We ran DFT-r2SCAN on cubic AlV₂Nb [Fm-3m] and found that its energy above the convex hull is 0.0 meV atom⁻¹, its energy of cohesion is 5.18 eV/atom and its theoretical density is 5.94 g/cm³.
We ran DFT-HSE06 on CsHgVBr6 [C2] and found that its calculated minimum direct band gap is 2.55 eV and its calculated band gap in the presence of spin-orbit coupling is 2.39 eV.
We ran DFT-r2SCAN on orthorhombic Ir₂SrSi₂ [Fddd] and found that its compression modulus is 131 GPa.
When Cs6TeBr4 [Cmcm] is calculated with r2SCAN+rVV10, the mean atomic volume is 50 A^3/atom.